DFT results

| compound | symmetry | system | functional | remark | result |
|---|---|---|---|---|---|
| zirconia | Pca2_1 | Rh at the Zr position, in the growth that favours it most, with chemical potentials relative to the elements of -0.32 eV for Rh and -8.63 eV for Zr | r2SCAN with HSE06 band edges | not checked against measurements | formation energy (charge -3, Fermi level at VBM) 11.31 eV; formation energy ΔEf with the Fermi level at the center of the bandgap 1.01 eV |
| bare Cu(111) | - | inhibitor layer of methanesulfonic acid (bound by MeSO3H → CH3SO3* + ½ H2), 1.48 nm² cell, 0.7 molecules per nm² | r2SCAN+rVV10 | - | van der Waals surface coverage 0.14; largest opening diameter 9.7 Å; mean molecular height above the surface, measured to the topmost atom 4.7 Å |
| bare TiN (100) substrate | - | intact adsorbed SiMe3Cl, coverage 0.86 per nm² | r2SCAN on r2SCAN+rVV10 geometries | at best metastable, as a reacted form is lower | work function with the adsorbate present 2.13 eV |
| the reaction Al(CH3CH(CH2)CH3)Br2* → AlBr2* + CH3CH(CH2)CH3* on Al/Sc-terminated Al3Sc(111) | - | - | RPBE//rev-vdW-DF2 | - | Ea from the adsorbed reactant 1.05 eV; Ea,app (from the gas-phase reactant) 0.30 eV |
| an O vacancy holding one H in amorphous In-Ga-Zn oxide (In:Ga:Zn = 10:1:1) | - | charge -1, with H bonded to In at 1.90 Å, In at 2.00 Å, and 2.58 Å from the nearest O | DFT-r2SCAN | a learned potential made the glass; this method's wavenumbers just missed their lab check | highest harmonic wavenumber of H 1380 1/cm; net charge on H by Bader partitioning -0.47 e |
| bare W(110) | - | reaction SiH2(NEt2)2 → SiH(NEt2)2* + H* (SiH2(NEt2)2 = bis(diethylamino)silane) at a full inhibitor layer of aniline (bound by aniline → C6H6N* + ½ H2; 2.0 per nm²), less one molecule per cell,, 1.48 nm² cell, gas at 10 Pa | transition-state theory on r2SCAN+rVV10 | not checked against measurements; assumes that the H is carried off; with estimated vibrations | log10 of net reaction events per site per second at 150 °C, disregarding competing reactions 4.3; log10 of net reaction events per site per second at 250 °C, disregarding competing reactions 4.2; log10 of net reaction events per site per second at 350 °C, disregarding competing reactions 4.2 |
| monoclinic Hf0.5Zr0.5O2, space group P21/c, doped with lanthanum (6.25% of cation sites) and containing 1.56% compensating oxygen vacancies | - | clamped to the polar phase's (001) plane at -2% biaxial strain, in its own lowest orientation, one quasi-random Hf15Zr15La2O63 cell | DFT-PBEsol | not checked against measurements | energy relative to the polar orthorhombic Pca2_1 film -17.3 meV per formula unit |
| electron-impact fragmentation of GeCl(NH2) gas into the positive ion GeCl⁺ and the negative ion NH2⁻ | - | - | PBE0-D3(BJ)//ωB97X-D3(BJ) | not checked against measurements | reaction threshold energy from thermochemistry at 0 K 10.56 eV |
| gaseous MoCl4(NEt2) | - | name: tetrachloro(diethylamido)molybdenum | binary-encounter-Bethe (BEB) theory on Hartree-Fock orbitals with an ωB97M-V threshold | not checked against measurements; its ionization threshold is unsure; Hartree-Fock's electronic state may differ from DFT's | total electron-impact ionization cross section at 70 eV 27.9 Å²; total electron-impact ionization cross section at 100 eV 27.2 Å²; total electron-impact ionization cross section at 200 eV 21.6 Å²; total electron-impact ionization cross section at 500 eV 12.6 Å²; total electron-impact ionization cross section at 1000 eV 7.64 Å² |
| iron–arsenic neutral-atom pair in isolation | - | lowest electronic state found | scalar-relativistic r2SCAN | - | energy of the next electron configuration found above the lowest at 1 Å separation 0.17 eV; energy of the next electron configuration found above the lowest at 1.1 Å separation 0.08 eV; energy of the next electron configuration found above the lowest at 1.2 Å separation 0.14 eV; energy of the next electron configuration found above the lowest at 1.3 Å separation 0.08 eV; energy of the next electron configuration found above the lowest at 1.4 Å separation 0.30 eV; energy of the next electron configuration found above the lowest at 1.5 Å separation 0.29 eV |
| non-crystalline SiO2 with 4.1 surface OH groups per square nanometer | - | reaction Ru(PhEt)(Et-chd) → Ru(PhEt)* + Et-chd (with further changes of bonds; Ru(PhEt)(Et-chd) = (1-ethyl-1,4-cyclohexadiene)(ethylbenzene)ruthenium), 1.45 nm² cell, gas at 10 Pa | transition-state theory on rev-vdW-DF2//r2SCAN+rVV10 | this method missed its lab check on sticking probabilities; a higher saddle may lie on the way; a lower path may exist; one patch of a glass that a learned potential made; other bonds change too; the adsorbed and transition states count from slightly different forms of the surface; the adsorbed product is no minimum; the products lie above the transition state; the slab has a lower form | log10 of net reaction events per site per second at 150 °C, disregarding competing reactions -6.8; log10 of net reaction events per site per second at 250 °C, disregarding competing reactions -5.9; log10 of net reaction events per site per second at 350 °C, disregarding competing reactions -5.3; log10 of net reaction events per site per second at 450 °C, disregarding competing reactions -4.8 |
| gaseous LuI2⁺ | - | singlet, cation of: lutetium diiodide | ωB97X-D3(BJ) | - | net atomic charge of lutetium in the Hirshfeld scheme 1.06 e; Hirshfeld partial charge on each iodine atom -0.03 e |
| amorphous 4:2:3 indium-gallium-zinc oxide | - | O atom (bonded to 3 In at 2.12 to 2.21 Å), defect-free, quenched sample 5 | HSE06 on r2SCAN geometries | such values missed their lab check; a learned potential made the glass | electric quadrupole coupling constant C_Q of the O-17 nucleus 3.94 MHz |
| reaction Al(CH3CH(CH2)CH3)3(g) + Rh(acac)(CO)2(g) → RhAl(s) + CH3CCC(CH3)O(g) + 3 CH3C(CH2)CH3(g) + 2 CO(g) + H2(g) + H2O(g) | - | acac: acetylacetonate | ωB97M-V with measured sublimation enthalpies and rev-vdW-DF2's formation energy of the solid | this method missed its lab check | enthalpy of reaction at 298 K 1.85 eV |
| Mo(CO)6* dissociation into Mo(CO)5* and CO* on O-precovered Mo(110) (11.4 O/nm²) | - | 1.75 nm² cell | harmonic transition-state theory on RPBE//rev-vdW-DF2 | the layer rearranges into a higher form than its reference, and a lower one may exist; the layer has a lower arrangement that the search missed; may be too fast, as any rise to the separated fragments isn't counted; the reactant is unbound in this method, so this means little | base-10 logarithm of the forward reaction rate constant in s⁻¹ at 200 °C 6.6; base-10 logarithm of the forward reaction rate constant in s⁻¹ at 300 °C 7.6; base-10 logarithm of the forward reaction rate constant in s⁻¹ at 400 °C 8.3 |
| gas-phase reaction SiH4 + HCl → SiH3Cl + H2 | - | - | transition-state theory with Eckart tunneling on PW6B95-D3(BJ)//ωB97X-D3(BJ) | the same calculation in ωB97M-V missed its lab check on rates | log10 rate constant (cm3 molecule-1 s-1, 100 °C, high-P limit) -32.7; log10 rate constant (cm3 molecule-1 s-1, 200 °C, high-P limit) -28.3; log10 rate constant (cm3 molecule-1 s-1, 300 °C, high-P limit) -25.4; log10 rate constant (cm3 molecule-1 s-1, 400 °C, high-P limit) -23.3 |
| an isolated pair of neutral Be and Mo atoms | - | lowest electronic state found, head-on collision, by centre-of-mass energy | scalar-relativistic ωB97M-V | not checked against measurements | r_min at 1000 eV 0.3528 Å; r_min at 3000 eV 0.211 Å |
| titanium trialuminide | I4/mmm | Ti–vacancy pair on the Al sublattice, D022 structure | DFT-PBEsol | not checked against measurements; its lowest form is Ti vacancy plus 2 × Ti on Al's site | binding energy (energy cost of separating the pair) for Ti vacancy and 2 × Ti on Al's site 0.81 eV |
| the aqueous cleavage of the Ge-H bond of GeF3-H by HF | - | 3 further explicit waters, etchant at 1 mol/L, associative path | ωB97M-V/SMD//B3LYP-D4 | this method missed its lab check | ΔG(separated reactants → reactant complex) at 25 °C 31.6 kJ/mol; G(first intermediate, adduct) − G(separated reactants) at 25 °C 13.0 kJ/mol; ΔG_TS2 (Ge-F bond forming + H transfer, T = 25 °C, relative to the free reactants) 50.3 kJ/mol; Gibbs free energy change from the separated reactants to the second intermediate, an adduct, at 25 °C 10.2 kJ/mol; Gibbs energy of the third transition state relative to the separated reactants (Ge-H breaks and H transfer, 25 °C) 84.1 kJ/mol; Gibbs free energy of the product complex relative to the separated reactants at 25 °C -29.4 kJ/mol |
| NiCp adsorbed on Al/Ni-terminated NiAl(110) precovered with 3.7 I per nm² | - | 1.64 nm² cell | r2SCAN+rVV10//rev-vdW-DF2 | the same calculation in rev-vdW-DF2 missed its lab check on clean surfaces | E_f [reference phases: Ni(s), CH4(g), H2(g)] 5.51 eV |
| monoclinic HfO2 | P21/c | N on O's site, on the O site with 3 Hf neighbours at a mean 2.08 Å, net spin 0 μB at charge +1 and 1 μB at charge 0 | DFT-r2SCAN | one charge is never the lowest (negative U); a lower electronic state was found; one vibration describes it poorly; from an extrapolated curve; such barriers missed their lab check, and real ones can be far lower | classical electron trapping barrier from configuration-coordinate potential energy curves, defect charge +1 before capture 0.01 eV |
| reaction BHFCl(g) + e⁻ → BFCl⁺(g) + H(g) + 2e⁻ | - | - | ωB97M-V//ωB97X-D3(BJ) | not checked against measurements | reaction threshold energy from thermochemistry at 0 K 12.30 eV |
| aluminum antimonide | - | Ge at the Al position, charge +1 | DFT-r2SCAN | - | d(Ge–Sb) for the 4 closest Sb atoms 2.69 Å; longitudinal force constant ΦL(Ge–Sb) for the 4 Sb atoms nearest to Ge 5.1 eV/Å² |
| Ge_Sc in ScSi(010) (Sc termination, depth 2.6 Å) | - | axes c < a < b | BEEF-vdW on rescaled rev-vdW-DF2 geometries | the same calculation in rev-vdW-DF2 missed its lab check on pure metals; run without spin, though it may be magnetic; reference state: run without spin, though it may be magnetic | seg. energy (ref. like site at depth 4.8 Å, negative favors this site) -0.20 eV |